{"formula": "MoVO5", "sg": "P4/n", "case": "two-dimensional (2D) nanosheet, 1 layer", "xc": "r2SCAN+rVV10", "E_vac − E_CBM [eV]": 5.5}
{"formula": "Nb2S5(100) slab", "sg": "C2", "case": "19.5 Å film", "xc": "PBE", "E_vac − E_CBM [eV]": 5.6}
{"formula": "Ga2InPSb2(11-20) slab", "sg": "P3m1", "case": "8.7 Å film", "xc": "PBE", "E_vac − E_CBM [eV]": 3.9}
{"formula": "NbTaLi2O6(11-20) slab", "sg": "R-3", "case": "7.7 Å film", "xc": "r2SCAN+D3(BJ)-ATM", "E_vac − E_CBM [eV]": 4.0}
{"formula": "tetragonal double perovskite GaSr2SbO6(100) slab", "case": "5.5 Å film", "xc": "r²SCAN", "E_vac − E_CBM [eV]": 2.9}
{"formula": "Al3GaPAs3(11-20) slab", "sg": "R3m", "case": "10.0 Å film", "xc": "PBE+D3(BJ)", "E_vac − E_CBM [eV]": 4.3}
{"formula": "monoclinic Li2SO4(100) slab", "case": "8.1 Å film", "xc": "r2SCAN+D4", "E_vac − E_CBM [eV]": 1.0}
{"formula": "W2MoS6", "sg": "Cm", "case": "sheet, 1 layer", "xc": "PBE+D3(BJ)", "E_vac − E_CBM [eV]": 3.9}
{"formula": "Zn4CdSSe4(100) slab", "sg": "Imm2", "case": "4.1 Å film", "xc": "HSE06@PBE", "E_vac − E_CBM [eV]": 3.3}
{"formula": "MgSiO3 ilmenite(10-11) slab", "case": "8.0 Å film", "xc": "r²SCAN", "E_vac − E_CBM [eV]": 2.0}
{"formula": "BiSbSTe2", "sg": "R3m", "case": "two-dimensional (2D) nanosheet, 1 layer", "xc": "PBE+D3(BJ)", "remark": "doubtful", "E_vac − E_CBM [eV]": 4.8}
{"formula": "AlAs(110) slab", "case": "6.0 Å film", "xc": "MS2", "E_vac − E_CBM [eV]": 5.0, "lab value": "AlAs (zincblende, F-43m): electron affinity = 3.5 eV (298 K)"}